Simulation summary

- Ba<sub>2</sub>ThCu<sub>2</sub>Se<sub>5</sub> (space group C2/m): r2SCAN m<sub>e</sub>* 0.53 mₑ
- Ba<sub>3</sub>Pd<sub>4</sub>Au<sub>4</sub> (space group I-42m): PBEsol lattice constant a 8.126 Å, lattice parameter c 8.126 Å
- Hf<sub>3</sub>Ti<sub>3</sub>Ge<sub>2</sub>Si(10-10) (space group P-62m), thickness t = 18.1 Å: HSE06 work function φ 3.7 eV
- Hf<sub>3</sub>Pd<sub>2</sub>In<sub>3</sub>(10-10) (space group P-62m), thickness t = 6.4 Å: PBEsol DOS near E<sub>F</sub> (about ±0.2 eV) 0.973 states/eV per atom
- Ta2WB2 (space group P4/mbm): HSE06 DOS near E<sub>F</sub> (about ±0.2 eV) 0.179 states/eV per atom
- anti-K2NiF4-type K<sub>4</sub>OBr<sub>2</sub>: PBEsol E<sub>form</sub> -1.5 eV atom⁻¹
- ScGa<sub>2</sub>AlO<sub>6</sub>(001) (space group C2/c), thickness t = 5.2 Å: r2SCAN+rVV10 γ<sub>surf</sub> 1.4 J/m²
- Ru<sub>4</sub>Cu<sub>3</sub>Al<sub>7</sub> (space group P4/mmm), substitutional gallium on the aluminum site (Ga<sub>Al</sub>) (site 3 of 4), 14.3% Ga doping: PBEsol DOS near E<sub>F</sub> (about ±0.4 eV) 0.364 states/eV per atom
- MnNiN2 (space group I-42d), Fe substituting for Ni, 1 in 8: PBEsol DOS near E<sub>F</sub> (about ±0.4 eV) 0.689 states/eV per atom
- Cu3PSe4 (space group Pmn21), Ga substituting for Cu (site 1 of 2), 1 in 12: r2SCAN lattice constant a 7.955 Å, b lattice parameter 6.621 Å, lattice parameter c 6.362 Å, mean distance between the dopant and its 4 nearest neighbours 2.410 Å, change in cell volume per atom 2.678 %
- Mg<sub>8</sub>Pt<sub>4</sub>Pd<sub>2</sub>ZnIn (space group P2/m): PET-MAD-S 1.6 (machine-learned potential) incompressibility 91 GPa
- Ru2PdNiSiGe3 (space group Cm): GAM DOS near E<sub>F</sub> (about ±0.4 eV) 0.384 states/eV per atom
- LaRh<sub>2</sub>Si<sub>2</sub>N(100) (space group I4/mmm), thickness t = 6.0 Å: PBEsol γ<sub>surf</sub> 2.0 J/m²
- ordered Sc<sub>0.25</sub>In<sub>0.25</sub>Al<sub>0.5</sub>N (space group C2/m): r2SCAN+rVV10 E<sub>form</sub> -1.2 eV atom⁻¹
- Hf3Ti2In3 (space group P63/mcm), (10-10) surface, 14.2 Å film: PBEsol DOS near E<sub>F</sub> (about ±0.2 eV) 1.283 states/eV per atom
- MgHgBeS<sub>3</sub>(11-20) (space group P3m1), thickness t = 3.9 Å: r2SCAN EA 3.3 eV
- Ba2TiS3Se (space group Immm): PET-OMat-S (machine-learned potential) incompressibility 53 GPa
- magnesium tin nitride(110) (space group I-42d), thickness t = 6.8 Å: PBEsol ionization potential (IP) 5.2 eV
- Rb<sub>3</sub>NiF<sub>7</sub> (space group P4/mbm), substitutional oxygen on the fluorine site (O<sub>F</sub>) (6-fold site), substituted fraction x = 1/28: r2SCAN+rVV10 (remark: doubtful: the moment doesn't fit the electron count, so bands are partly filled on this k-mesh) total spin magnetic moment of the cell 1.775 μB, largest single-site spin moment (m<sub>max</sub>) 1.363 μB
- CsScGeBr6 (space group P312), (11-20) surface, 3.5 Å film: PET-OMat-S (machine-learned potential) γ<sub>surf</sub> 0.1 J/m²
- Ba<sub>2</sub>IrO<sub>3</sub>(010) (space group Immm), thickness t = 8.0 Å: BEEF-vdW DOS near E<sub>F</sub> (about ±0.2 eV) 0.460 states/eV per atom
- InGa5Al2N8 (space group C222), neutral H interstitial, 32-atom cell, from the pure elements: LDA (remark: doubtful: it includes the strain energy of another functional's geometry) E<sub>form</sub> 2.3 eV
- 15R-zinc monosulfide(11-20) (space group R3m), thickness t = 3.8 Å: LDA ionization potential (IP) 6.2 eV [observed: ZnS (phase not stated): ionisation energy 7.5 eV (photothreshold)]
- ordered Hf<sub>0.5</sub>Zr<sub>0.5</sub>Ag(110) (space group P4mm), thickness t = 9.7 Å: r2SCAN DOS near E<sub>F</sub> (about ±0.2 eV) 0.657 states/eV per atom